Calculated properties

| crystal | system | method | remark | result |
|---|---|---|---|---|
| bare Mo(110) | reaction Br* + H* → HBr (ligand's removal by adsorbed hydrogen; following HBr → Br* + H*), 1.12 nm² cell | RPBE//r2SCAN+rVV10 | not checked against measurements | reaction energy (to the separated products) 2.42 eV |
| CH3C(CH)C(CH2)CH2* → CH3C(C)C(CH2)CH2* + H* on Ru(10-15) | - | optB88-vdW//rev-vdW-DF2 | not checked against measurements | reaction energy (each species adsorbed separately) -0.61 eV |
| α-cristobalite SiO2(101) at a hydroxyl coverage of 4.9 nm⁻² (one OH per silanol Si) | reaction O-SiH2I* + NH2 → O-SiHI* + NH3 (hydrogen abstraction by a radical; following O-H* + SiH2I2 → O-SiH2I* + HI; the grafted Si is bonded to one O of the surface), periodic cell with a 1.63 nm² cross section | HSE06-D3(BJ)//r2SCAN+rVV10 with a ωB97M-V cluster correction | not checked against measurements | reaction energy (from the separated reactants to the separated products) -0.87 eV; reaction energy (from the separated reactants to the adsorbed products, before desorption) -1.52 eV; desorption energy of the gaseous product 0.65 eV |
| the reaction CHC* → C2* + H* on Rh(211) | - | RPBE//rev-vdW-DF2 | not checked against measurements | reaction energy (each species adsorbed separately) 0.48 eV |
| clean Cu(111) | reaction [C2H3O2]* + Ru(dmbd)(CO)3 → [C2H3O2]Ru(dmbd)(CO)2* + CO (Ru(dmbd)(CO)3 = tricarbonyl(2,3-dimethylbutadiene)ruthenium) at a full inhibitor layer of acetic acid (bound by AcOH → C2H3O2* + ½ H2; 6.7 per nm²), less one molecule per cell,, lateral cell area: 1.48 nm² | optB88-vdW//r2SCAN+rVV10 | not checked against measurements | reaction energy (from the separated reactants to the adsorbed products) 0.63 eV; reaction energy (from the separated reactants to the separated products) 0.80 eV |
| amorphous InGaZnO4 with 6.9×10¹⁴ OH/cm² | reaction O-H* + Hf(NMe2)4 → O-Hf(NMe2)3* + HNMe2 (Hf(NMe2)4 = tetrakis(dimethylamido)hafnium) at a full inhibitor layer of aniline (bound by aniline + OH* → C6H6N* + H2O; 4.3 per nm²), lateral cell area: 1.16 nm² | optB88-vdW//r2SCAN+rVV10 | not checked against measurements; may be too low, as electrons probably enter the slab's coarsely sampled conduction band; one patch of a glass that a learned potential made; the slab has a lower form | reaction energy (from the separated reactants to the adsorbed products) 1.53 eV; reaction energy (from the separated reactants to the separated products) 1.00 eV |